LDA run on trigonal CuPt₃Au₃In₃ (P3m1) finished: DOS within ~0.2 eV of EF = 0.365 states/eV per atom
r²SCAN run on orthorhombic ordered Mg₀.₅Zn₀.₅O (Pmmn) (remark: doubtful: it includes the strain energy of another functional's geometry) finished: formation enthalpy = -2.30 eV per atom
HSE06 run on LaInS2 (R-3m), at 1.5 GPa finished: mean atomic volume = 28.1 Å^3/atom
r2SCAN+rVV10 run on tetragonal NbMnNi₂ (I4/mmm) finished: net magnetic moment μ = 0.69 Bohr magnetons per atom
PET-OMat-S (machine-learned potential) run on tetragonal PbGe₄SiN₈ (I-4) finished: formation enthalpy = 0.06 eV per atom
PBEsol run on rhombohedral LiSc₄Co₂ (R-3m), in the LiSc₄Ir₂ lattice finished: elastic stiffness coefficient c33 = 68.31 GPa, elastic stiffness coefficient c44 = 33.84 GPa, VRH Poisson's ratio = 0.399, isotropic aggregate VP = 4.499 km s⁻¹, transverse sound velocity vt of the polycrystalline aggregate = 1.843 km s⁻¹, Debye temperature (elastic) = 234.4 K
r²SCAN run on IrGa2O6 (Pnnm), -1% uniaxial strain along [100] finished: lattice parameter a = 4.456 Å, unit-cell edge length b = 5.171 Å, c-axis lattice parameter = 8.382 Å, mass per unit volume = 7.354 g cm⁻³, average nearest-neighbor distance ⟨dNN⟩ = 1.933 Å, d_min(Ir–first shell) = 1.925 Å
r²SCAN run on trigonal Ba₃Ta₂CrO₉ (P-3m1), +1% [0001] uniaxial strain finished: DOS within ~0.4 eV of EF = 0.147 states/eV per atom, maximum site-projected spin moment = 2.319 μ_B, E_strain = 1.086 meV atom⁻¹, uniaxial stress (tension positive) = 2.589 GPa
AM05 run on orthorhombic CrWN₂ (Pmm2), -0.8% equibiaxial strain in (001) finished: DOS within ~0.2 eV of EF = 0.619 states/eV per atom, avg. Fermi velocity vF = 3.343 10⁵ m/s
HSE06 run on cubic NaBaSrO₆At (F-43m) finished: effective mass of electrons = 0.46 mₑ
GW (G₀W₀@HSE06) run on monoclinic Mg₂PbZnTe₄ (Cm) finished: calculated Eg = 1.85 eV
MACE-MPA-0 (machine-learned potential) run on MgSnHfO4 (Imma) finished: mean atomic volume = 14.5 Å^3/atom